NiSi (Pnma), MnP-type, b < a < c, uniaxial tension along [100], all other stress components relaxed by RPBE (remark: the same calculation in r2SCAN missed its lab check; not well converged with the k-mesh, so an early peak may not be real) => ideal tensile strength (first peak of the true stress) 3.22 GPa
short-circuited W(110)/ZrO$_2$(100)/W(110) capacitor with a tetragonal (P42/nmc) film, 8 cation planes thick, clamped to the polar phase's lattice, pseudocubic indices, fourfold axis in the plane along the polar phase's long axis, bcc W strained to fit the film, abrupt single-domain model by LDA on r²SCAN+rVV10 geometries (remark: not checked against measurements) => out-of-plane electric field in the film (magnitude) 0.3 MV/cm
a-HfO$_2$ slab with 6.7 surface OH per nm², reaction C4H12NOSi* + H* → C4H13NOSi at a full inhibitor layer of bis(dimethylamino)dimethylsilane (bound by SiMe2(NMe2)2 + H* → SiC4H12N* + C2H7N; 1.7 per nm²), cell footprint 1.19 nm² by transition-state theory on optB88-vdW//r²SCAN+rVV10 (remark: r2SCAN+rVV10 missed its lab check on layers' densities and losses; one patch of a glass that a learned potential made) => Arrhenius activation energy of the forward reaction (250 °C) 0.99 eV, log10 of the rate constant of the forward reaction in s⁻¹ (250 °C) 1.8, log10 of the reverse rate constant in s⁻¹ (250 °C) 12.7, Arrhenius activation energy of desorption of the gaseous product (250 °C) 1.61 eV, log10 of the rate constant of desorption of the gaseous product in s⁻¹ (250 °C) 4.7
C (Fd-3m), Mo substitutional, under the most favourable growth conditions for the dopant, Δμ_Mo = -0.43 eV and Δμ_C = 0.12 eV relative to the elemental phases by r²SCAN with HSE06 band edges (remark: not converged with the cell's size; an unsure finite-size correction; not checked against measurements) => formation energy with Fermi level at valence band top (charge +2) 11.56 eV
NH$_2$- and NH-covered beta-phase Si$_3$N$_4$(0001) (6.0 and 6.0 per nm², respectively), Hf atom (in Cl2Hf; bonded to 2 Cl, and to 4 N of the surface) of the adsorbed product of the step N-H* + N-HfCl3* → (N)2HfCl2* + HCl (earlier: HfCl4 binds at N-H and loses Cl as HCl), surface coverage 0.67 nm⁻² by r²SCAN ΔSCF on r²SCAN+rVV10 geometries (remark: its lab check passed, but had no case like this; its calibration, in a metal, may not carry over; the product may have lower forms; less sure for a transition metal in a compound) => core-level Hf 4f7/2 binding energy (from the vacuum level of the adsorbate-free surface, calibrated to one measured line) 20.10 eV
Cu$_2$O(100) model of the Cu native oxide, with 5.6 bridging OH sites per nm², reaction EtOH → OEt* + H* (by O-H scission; EtOH = ethanol), A = 1.43 nm², P = 10 Pa by transition-state theory on optB88-vdW//r²SCAN+rVV10 (remark: r2SCAN+rVV10 missed its lab check on sticking probabilities; the product can fall back, so it assumes a further step that takes 1 s; with estimated vibrations) => log10 of the net rate per site in s⁻¹, ignoring competing reactions (150 °C) -4.2, log10 of the net rate per site in s⁻¹, ignoring competing reactions (250 °C) -6.0, log10 of the net rate per site in s⁻¹, ignoring competing reactions (350 °C) -7.3, log10 of the net rate per site in s⁻¹, ignoring competing reactions (450 °C) -8.2
amorphous GaZnO_x (Ga/Zn = 1/1), Zn atom (bonded to 4 O at 1.92 to 2.08 Å), defect-free, melt-quenched sample 1 by LAK on r²SCAN geometries (remark: such values missed their lab check; a learned potential made the glass) => quadrupole coupling C_Q of ⁶⁷Zn 20.7 MHz
alpha-quartz SiO2 (P3221), C on O's site, charge -1, spin 1/2, about C1 symmetry, nucleus: O with 2 Si at 1.59 to 1.64 Å, 2.81 Å from the atom with the most spin by DFT-HSE06 => principal ¹⁷O hyperfine value (smallest in size) -4.51 MHz, principal ¹⁷O hyperfine value (middle in size) -4.93 MHz, principal ¹⁷O hyperfine value (largest in size) -8.24 MHz, core-polarization part of the isotropic ¹⁷O hyperfine coupling 0.53 MHz
beta-Ga$_2$O$_3$, Li substitutional on Ga neighboring a N substitutional on O, lowest-energy structure taken separately for each charge by DD-r²SCAN (remark: not checked against measurements) => relaxation volume (charge +3, Fermi level at the valence band top) 7.9 Å³, relaxation volume (charge +3, Fermi level at the conduction band bottom) 29.4 Å³, slope of the formation energy with tensile biaxial strain in the (001) plane (charge +3, Fermi level at the valence band top) -151 meV/%, slope of the formation energy with tensile strain under uniaxial stress along [100] (charge +3, Fermi level at the valence band top) -58 meV/%
tantalum adatom on the mixed silicon–tantalum termination of CuAl$_2$-type Ta$_2$Si(110), lowest-energy termination, no surface reconstruction by RPBE (remark: the same calculation in r2SCAN missed its lab check on pure metals' adatoms; its lowest form is Ta on Si's site plus Si adatom; this ideal face wouldn't be stable in equilibrium) => migration barrier (along [001]) 2.01 eV, activation energy of diffusion, formation plus migration (along [001], stoichiometric crystal at 300 °C) 3.41 eV, saddle-point energy relative to the unreconstructed defect (along [001]) 1.75 eV, migration barrier (across [001]) 2.01 eV, activation energy of diffusion, formation plus migration (across [001], stoichiometric crystal at 300 °C) 3.41 eV, saddle-point energy relative to the unreconstructed defect (across [001]) 1.75 eV
Ge(100)-(2×1):H,OH with one of each on every dimer and all OH along the same edge of the row, Si atom (in C3H9Si; bonded to 3 C, and to O of the surface) of reacted SiMe3Cl (split into C3H9Si (on O) and Cl (with no bond to the surface)), surface coverage 0.78 nm⁻² by r²SCAN+rVV10 (remark: other products may be lower) => bond length Si-C 1.85 Å, bond length Si-O (to the surface) 1.73 Å, height above the adsorbate-free surface's top heavy atom 1.4 Å
non-crystalline Si$_2$N$_2$O, one He atom, most stable site in a single supercell, center 3.08 Å from the nearest unperturbed host atom, shortest guest–host distance d(He–O) = 3.08 Å, static by r²SCAN+rVV10 (remark: a learned potential made the glass) => Bader charge of He -0.01 e, largest displacement of an atom of the glass 0.00 Å, strain energy of the glass 0.00 eV